Simulation summary

Task: estimate the VASP (mBJ) result for a 1 µm GaAs film with a doping density of 1 × 10^15 cm^-3.
Answer: reverse bias at breakdown 33.3 V, electron drift velocity at the onset of breakdown 0.499 10⁷ cm/s and field strength for a hole impact ionisation rate of 10⁴ per cm 0.341 MV/cm

Task: estimate the DFT-r2SCAN result for Cl4MgTl2 [I4/mmm].
Answer: heat of formation -1.62 eV atom⁻¹

Q: What does DFT-r2SCAN give for AsTeTi [Immm]?
A: The magnetization M is 0.00 μB per atom.

Task: estimate the a learned potential, on slabs that it relaxed and DFT didn't result for LiCuTa2S4 [R-3m].
Answer: weighted surface energy ⟨γ⟩ from the Wulff construction (slabs optimised with an ML potential, not with DFT) 1.25 J/m^2, relative area of the predominant {hkl} family on the equilibrium crystal shape (ECS), from MLIP-optimized slabs without DFT reoptimization 38 %, flatness of the Wulff construction from slabs optimized with a machine-learned interatomic potential and not with DFT 1.55, equilibrium morphology elongation (slabs optimised with an ML potential, not with DFT) 1 and ECS sphericity from MLFF-relaxed slabs without DFT relaxation 0.89

Q: What does our DFT code (r2SCAN) give for zinc-doped GaAs containing 10 mol% GaP, with a dopant concentration of 10^17.9 cm⁻³, after growth in 10^−1.5 bar of hydrogen at 800 °C and anion share 0.94 followed by annealing at 425 °C?
A: The supersaturation expressed as a chemical potential difference is -0.944 eV.

Q: What does our DFT code (PBEsol) give for HfO2: polar orthorhombic HfO2 with 1 C and 3 Si added, and 3 Hf removed, structure fd364c?
A: The relative energy (starting structure = 0) is -0.19 eV.

Q: What does DFT-r2SCAN give for C2LuRe2 [Cmcm]?
A: The atomic volume is 12.8 Å³/atom.

Task: estimate the DFT-r2SCAN result for Fe2LaP2 [I4/mmm].
Answer: heat of formation -0.92 eV atom⁻¹

Task: estimate the VASP (PBE) result for antimony in copper at −0.8 GPa and 380 °C (remark: positive pressure is hydrostatic tension).
Answer: E_bind(sol–vac) 0.522 eV, activation barrier for impurity exchange with a neighbouring vacancy 0.445 eV, diffusion activation energy Q_solute 1.44 eV and log₁₀ solute diffusivity (cm²/s) -13.17

Q: What does r2SCAN+rVV10 give for defect chalcopyrite zinc indium selenide?
A: The crystallographic density Dx is 5.41 g/cc, the E_hull (compound itself excluded from the hull) is -19 meV per atom and the E_coh per atom is 3.28 eV atom⁻¹.
As measured, it has a density of 5.44 g/cm³ (defect chalcopyrite).

Task: estimate the DFT-r2SCAN result for Ca19CrS20 [Aem2].
Answer: atomic volume 22.8 Å³/atom

Q: What does DFT-r2SCAN give for barium iron niobate [Fm-3m]?
A: The atomic volume is 13.4 Å³/atom.